Simulation summary

HfVSb [I4/mmm] was studied in HSE, where its frequency of the lowest Γ-point optical mode (negative values denote imaginary frequencies) equals 77.47 cm-1.
Within GGA-PBEsol, Sr4CaCd [P4/mmm] is found to have a frequency of the lowest Γ-point optical mode (negative values denote imaginary frequencies) of 39.82 cm-1.
Within MACE-MPA-0 (machine-learned potential), La6SbBi5 [C2/m] is found to have a frequency of the lowest Γ-point optical mode (negative values denote imaginary frequencies) of 55.07 cm-1.
Co3Al3Si [R-3m] was studied in GGA-PBEsol, where its frequency of the lowest Γ-point optical mode (negative values denote imaginary frequencies) equals 82.57 cm-1.
Within PET-OMat-S (machine-learned potential), ordered MgHf0.5Zr0.5RhGa [P-4m2] is found to have a frequency of the lowest Γ-point optical mode (negative values denote imaginary frequencies) of 39.20 cm-1.
Ti2FePd9 [P4/mmm] was studied in EAM (force field), where its frequency of the lowest Γ-point optical mode (negative values denote imaginary frequencies) equals 63.64 cm-1.
ordered Ga0.2Al0.8P0.2As0.8 [Imm2] was studied in PET-OMAD-S (machine-learned potential), where its frequency of the lowest Γ-point optical mode (negative values denote imaginary frequencies) equals 69.17 cm-1.
Within rVV10, MnRu2PdCo2 [P4mm] (remark: not the ground state) is found to have a frequency of the lowest Γ-point optical mode (negative values denote imaginary frequencies) of 87.15 cm-1.
Within EAM (force field), FePdNi [Ama2] (remark: doubtful: it relaxed to a cell whose proportions differ from the given one's by over 8%) is found to have a frequency of the lowest Γ-point optical mode (negative values denote imaginary frequencies) of 54.47 cm-1.
VNi3 [P63/mmc] was studied in PET-OMat-S (machine-learned potential), where its frequency of the lowest Γ-point optical mode (negative values denote imaginary frequencies) equals 143.6 cm-1.
YMnGe2 [Cmcm] was studied in r²SCAN (remark: not the ground state; doubtful), where its frequency of the lowest Γ-point optical mode (negative values denote imaginary frequencies) equals -25.34 cm-1.
Co7Rh [Imm2] was studied in MACE-MPA-0 (machine-learned potential), where its frequency of the lowest Γ-point optical mode (negative values denote imaginary frequencies) equals 101.0 cm-1.
Within MACE-MPA-0 (machine-learned potential), Ca2CeAgS4 [P2/m] is found to have a frequency of the lowest Γ-point optical mode (negative values denote imaginary frequencies) of 19.98 cm-1.
LaZnPS [R-3m] was studied in PET-MAD-S 1.6 (machine-learned potential), where its frequency of the lowest Γ-point optical mode (negative values denote imaginary frequencies) equals 47.92 cm-1.
Ti2CrMo [P4/mmm] was studied in GGA-PBEsol, where its frequency of the lowest Γ-point optical mode (negative values denote imaginary frequencies) equals 134.9 cm-1.
WCo5PtAl [Amm2] was studied in MACE-MPA-0 (machine-learned potential), where its frequency of the lowest Γ-point optical mode (negative values denote imaginary frequencies) equals 84.10 cm-1.
Within SevenNet-l3i5 (machine-learned potential), Mn2RuInN [P4/mmm] is found to have a frequency of the lowest Γ-point optical mode (negative values denote imaginary frequencies) of 103.0 cm-1.
PbGe3 [P-4m2] was studied in GGA-PBEsol, where its frequency of the lowest Γ-point optical mode (negative values denote imaginary frequencies) equals 47.03 cm-1.
Within PET-OMat-S (machine-learned potential), Zr4CrMn3 [P4/mmm] is found to have a frequency of the lowest Γ-point optical mode (negative values denote imaginary frequencies) of 47.94 cm-1.
Pb2H6Zn [P21/c] was studied in rVV10, where its frequency of the lowest Γ-point optical mode (negative values denote imaginary frequencies) equals -75.13 cm-1.
C16H22Se8 [P-1] was studied in r2SCAN+D3(BJ), where its frequency of the lowest Γ-point optical mode (negative values denote imaginary frequencies) equals 33.15 cm-1.
Within rVV10, C3H6N2S [P21/c] (remark: doubtful: the cells may differ in a second way, such as a distortion that only some of them made, so their differences needn't come from the stated change) is found to have a frequency of the lowest Γ-point optical mode (negative values denote imaginary frequencies) of -43.32 cm-1.
Within PET-OMAD-S (machine-learned potential), Zr2Nb2CN [P3m1] is found to have a frequency of the lowest Γ-point optical mode (negative values denote imaginary frequencies) of 47.53 cm-1.
Within GGA-PBEsol, La4Zn3 [R-3] is found to have a frequency of the lowest Γ-point optical mode (negative values denote imaginary frequencies) of -37.34 cm-1.